Calculated properties

amorphous InZnO_x (In/Zn = 1/1), In atom (bonded to 5 O; 3.02 Å from the defect) at interstitial H (charge -1; as a hydroxyl; nearest metals Zn at 2.3 Å, In at 2.5 Å, Zn at 2.5 Å, Zn at 2.7 Å and In at 3.0 Å) by LAK on r2SCAN geometries (remark: such values missed their lab check, which had only other elements; a learned potential made the glass; it may ionize in a larger cell; metals trap two of the electrons, and in HSE06 such forms are almost never as stable as charge +1; includes a lasting rearrangement of the glass; the sign means little, as η is near 1) → QCC C_Q for In-115 -251 MHz
amorphous In-Zn oxide (In:Zn = 5:1), In atom (neighbours O at 2.10, 2.11, 2.20 and 2.21 Å; H at 1.83 Å; nearest metal Zn at 3.18 Å; 1.83 Å from the defect) at two interstitial H from a split H2 (charge 0; as one H on metal and a hydroxyl; the metals nearest to either H are In at 1.8 Å, Zn at 2.3 Å, Zn at 2.4 Å, In at 2.8 Å and In at 2.8 Å) by LAK on r2SCAN geometries (remark: such values missed their lab check, which had only other elements; a learned potential made the glass) → QCC C_Q for In-115 -266 MHz, η (EFG) 0.19
In-Ga-Zn oxide (amorphous, 5:1:6 metal atomic ratio), In atom (bonded to 5 O; 3.78 Å from the defect) at an O vacancy holding one H (charge -1; as H on metal; the missing O was bonded to 2 In and 2 Zn; nearest metals Zn at 2.0 Å, In at 2.0 Å, Zn at 2.2 Å, In at 2.4 Å and Zn at 3.1 Å) by HSE06 on r2SCAN geometries (remark: such values missed their lab check, which had only other elements; a learned potential made the glass; it may ionize in a larger cell; metals trap two of the electrons, and in HSE06 such forms are almost never as stable as charge +1; the sign means little, as η is near 1) → QCC C_Q for In-115 -281 MHz
amorphous In-Ga-Zn oxide (In:Ga:Zn = 3:2:1), In atom (bonded to 5 O; to 6 O without the defect; 2.10 Å from the defect) at an O vacancy (charge 0; the missing O was bonded to 3 In and 1 Zn; nearest metals In at 1.9 Å, Zn at 1.9 Å, In at 2.1 Å, In at 3.2 Å and Zn at 3.5 Å) by LAK on r2SCAN geometries (remark: such values missed their lab check, which had only other elements; a learned potential made the glass; it may ionize in a larger cell) → QCC C_Q for In-115 146 MHz
amorphous In-Zn oxide (In:Zn = 2:1), In atom (bonded to 5 O; to 6 O without the defect; 3.78 Å from the defect) at an O vacancy (charge +2; the missing O was bonded to 3 In; nearest metals In at 2.0 Å, In at 2.0 Å, In at 2.2 Å, In at 3.4 Å and In at 3.4 Å) by HSE06 on r2SCAN geometries (remark: such values missed their lab check, which had only other elements; a learned potential made the glass) → QCC C_Q for In-115 295 MHz
In-Ga-Zn oxide (amorphous, 10:1:1 metal atomic ratio), In atom (bonded to 5 O; to 6 O without the defect; 2.82 Å from the defect) at interstitial H (charge +1; as a hydroxyl; nearest metals Zn at 2.5 Å, In at 2.8 Å, In at 2.9 Å, In at 3.0 Å and In at 3.0 Å) by LAK on r2SCAN geometries (remark: such values missed their lab check, which had only other elements; a learned potential made the glass; the structure isn't a minimum in HSE06; includes a lasting rearrangement of the glass) → QCC C_Q for In-115 266 MHz
amorphous InGaO_x (In/Ga = 1/2), In atom (bonded to 6 O; to 5 O without the defect; 2.45 Å from the defect) at interstitial H (charge +1; as a hydroxyl; nearest metals Ga at 2.3 Å, Ga at 2.4 Å, In at 2.5 Å, Ga at 3.0 Å and In at 3.0 Å) by LAK on r2SCAN geometries (remark: such values missed their lab check, which had only other elements; a learned potential made the glass) → QCC C_Q for In-115 -205 MHz
amorphous InGaO_x (In/Ga = 1/1), In atom (bonded to 5 O; to 6 O without the defect; 2.31 Å from the defect) at an O vacancy holding one H (charge +1; as H on metal; the missing O was bonded to 1 In and 2 Ga; nearest metals Ga at 1.9 Å, In at 2.3 Å, Ga at 2.8 Å, In at 3.5 Å and In at 3.6 Å) by HSE06 on r2SCAN geometries (remark: such values missed their lab check, which had only other elements; a learned potential made the glass) → QCC C_Q for In-115 376 MHz
amorphous InGaZnO$_4$ (a-InGaZnO$_4$), In atom (bonded to 5 O; 2.74 Å from the defect) at an O vacancy holding one H (charge -1; as H on metal; the missing O was bonded to 1 Ga and 3 Zn; nearest metals Zn at 1.6 Å, Zn at 1.8 Å, Ga at 1.9 Å, Zn at 2.0 Å and In at 3.4 Å) by LAK on r2SCAN geometries (remark: such values missed their lab check, which had only other elements; a learned potential made the glass; metals trap two of the electrons, and in HSE06 such forms are almost never as stable as charge +1) → QCC C_Q for In-115 217 MHz
In-Ga-Zn oxide (amorphous, 4:1:1 metal atomic ratio), In atom (bonded to 6 O; to 7 O without the defect; 2.58 Å from the defect) at an O vacancy holding one H (charge +1; as H on metal; the missing O was bonded to 3 In and 1 Zn; nearest metals In at 2.2 Å, In at 2.3 Å, Zn at 2.5 Å, In at 2.6 Å and Ga at 3.3 Å) by HSE06 on r2SCAN geometries (remark: such values missed their lab check, which had only other elements; a learned potential made the glass; the sign means little, as η is near 1) → QCC C_Q for In-115 -222 MHz
In-Ga-Zn oxide (amorphous, 5:1:3 metal atomic ratio), In atom (with a share of the trapped electrons; neighbours O at 2.13, 2.17, 2.31 and 2.51 Å; nearest metal In at 2.84 Å; 1.59 Å from the defect) at an O vacancy holding one H (charge -1; as H on metal; the missing O was bonded to 2 In and 2 Zn; nearest metals In at 1.6 Å, In at 2.0 Å, Zn at 2.1 Å, Zn at 3.2 Å and Zn at 3.5 Å) by HSE06 on r2SCAN geometries (remark: such values missed their lab check, which had only other elements; a learned potential made the glass; metals trap two of the electrons, and in HSE06 such forms are almost never as stable as charge +1) → QCC C_Q for In-115 297 MHz, η (EFG) 0.76
In-Ga-Zn oxide (amorphous, 2:1:3 metal atomic ratio), In atom (bonded to 6 O; to 5 O without the defect; 3.19 Å from the defect) at interstitial H (charge +1; as a hydroxyl; nearest metals Zn at 2.4 Å, Zn at 2.5 Å, Zn at 2.6 Å, Ga at 2.9 Å and Zn at 3.2 Å) by HSE06 on r2SCAN geometries (remark: such values missed their lab check, which had only other elements; a learned potential made the glass; includes a lasting rearrangement of the glass) → QCC C_Q for In-115 266 MHz
amorphous InGaO_x (In/Ga = 2/1), In atom (with a share of the trapped electrons; neighbours O at 2.09, 2.13 and 2.23 Å; nearest metal In at 2.83 Å; 3.17 Å from the defect) at interstitial H (charge -1; as a hydroxyl; nearest metals In at 2.8 Å, In at 2.9 Å, Ga at 2.9 Å, In at 3.0 Å and In at 3.1 Å) by r²SCAN (remark: such values missed their lab check, which had only other elements; a learned potential made the glass; metals trap two of the electrons, and in HSE06 such forms are almost never as stable as charge +1; includes a lasting rearrangement of the glass) → QCC C_Q for In-115 -373 MHz, η (EFG) 0.42
In-Ga-Zn oxide (amorphous, 2:1:1 metal atomic ratio), In atom (bonded to 5 O; 3.65 Å from the defect) at an O vacancy with one H 2.3 Å away (charge -1; as H on metal; the missing O was bonded to 1 In and 2 Ga; the metals nearest to the vacant site are Ga at 1.7 Å, In at 1.7 Å, Ga at 2.2 Å, Zn at 3.2 Å and In at 3.2 Å) by r²SCAN (remark: such values missed their lab check, which had only other elements; a learned potential made the glass; it may ionize in a larger cell; metals trap two of the electrons, and in HSE06 such forms are almost never as stable as charge +1) → QCC C_Q for In-115 -342 MHz, η (EFG) 0.89
In-Ga-Zn oxide (amorphous, 2:3:1 metal atomic ratio), In atom (bonded to 4 O; to 5 O without the defect; 3.08 Å from the defect) at interstitial H (charge -1; as a hydroxyl; nearest metals Ga at 2.4 Å, Ga at 2.5 Å, In at 2.6 Å, Ga at 2.7 Å and In at 2.9 Å) by HSE06 on r2SCAN geometries (remark: such values missed their lab check, which had only other elements; a learned potential made the glass; it may ionize in a larger cell; metals trap two of the electrons, and in HSE06 such forms are almost never as stable as charge +1) → QCC C_Q for In-115 -186 MHz
amorphous In$_2$O$_3$ (a-In$_2$O$_3$), In atom (neighbours O at 2.05, 2.12, 2.16, 2.18 and 2.20 Å; nearest metal In at 3.17 Å; 2.13 Å from the defect) at an O vacancy (charge +2; the missing O was bonded to 4 In; nearest metals In at 2.1 Å, In at 2.1 Å, In at 2.6 Å, In at 3.0 Å and In at 3.5 Å) by LAK on r2SCAN geometries (remark: such values missed their lab check, which had only other elements; a learned potential made the glass) → QCC C_Q for In-115 203 MHz, η (EFG) 0.84
amorphous In-Ga-Zn oxide (In:Ga:Zn = 1:1:2), In atom (bonded to 6 O; 2.44 Å from the defect) at an O vacancy (charge +2; the missing O was bonded to 4 In; nearest metals In at 2.3 Å, In at 2.4 Å, In at 2.4 Å, Zn at 2.8 Å and In at 3.3 Å) by HSE06 on r2SCAN geometries (remark: such values missed their lab check, which had only other elements; a learned potential made the glass; includes a lasting rearrangement of the glass; the sign means little, as η is near 1) → QCC C_Q for In-115 -233 MHz
In-Ga-Zn oxide (amorphous, 3:1:1 metal atomic ratio), In atom (bonded to 6 O at 2.08 to 2.50 Å), non-defective cell, melt-quench realization 6 by LAK on r2SCAN geometries (remark: such values missed their lab check, which had only other elements; a learned potential made the glass) → QCC C_Q for In-115 -182 MHz
amorphous In-Ga oxide (In:Ga = 3:1), In atom (bonded to 4 O; 3.55 Å from the defect) at an O vacancy holding two H (charge 0; as two H on metals; the missing O was bonded to 3 In and 1 Ga; nearest metals Ga at 2.1 Å, In at 2.2 Å, In at 2.2 Å, In at 2.3 Å and In at 3.6 Å) by LAK on r2SCAN geometries (remark: such values missed their lab check, which had only other elements; a learned potential made the glass) → QCC C_Q for In-115 210 MHz
In-Ga-Zn oxide (amorphous, 1:4:1 metal atomic ratio), In atom (bonded to 5 O; 3.96 Å from the defect) at interstitial H (charge +1; as a hydroxyl; nearest metals Ga at 2.4 Å, In at 2.8 Å, Ga at 2.8 Å, Ga at 3.0 Å and In at 3.1 Å) by r²SCAN (remark: such values missed their lab check, which had only other elements; a learned potential made the glass) → QCC C_Q for In-115 396 MHz, η (EFG) 0.48
amorphous InZnO_x (In/Zn = 1/3), In atom (bonded to 5 O; to 4 O without the defect; 2.82 Å from the defect) at two interstitial H from a split H2 (charge 0; as one H on metal and a hydroxyl; the metals nearest to either H are Zn at 1.6 Å, Zn at 1.7 Å, Zn at 2.5 Å, Zn at 2.5 Å and In at 2.7 Å) by LAK on r2SCAN geometries (remark: such values missed their lab check, which had only other elements; a learned potential made the glass; includes a lasting rearrangement of the glass) → QCC C_Q for In-115 -141 MHz
In-Ga-Zn oxide (amorphous, 3:1:2 metal atomic ratio), In atom (bonded to 6 O; 3.50 Å from the defect) at interstitial H (charge -1; as a hydroxyl; nearest metals Ga at 2.4 Å, Ga at 2.5 Å, In at 2.6 Å, In at 2.7 Å and Zn at 3.2 Å) by r²SCAN (remark: such values missed their lab check, which had only other elements; a learned potential made the glass; it may ionize in a larger cell; metals trap two of the electrons, and in HSE06 such forms are almost never as stable as charge +1) → QCC C_Q for In-115 -287 MHz, η (EFG) 0.13